Computed values

Formula	Space group	Theory	Remark	Energy of mixing from Rb3NbSe3Te and Rb3TaSe3Te in the Cmc21 structure [meV/atom]
Rb6TaNbSe6Te2	Cm	sX-LDA	doubtful: it includes the strain energy of another functional's geometry	0.040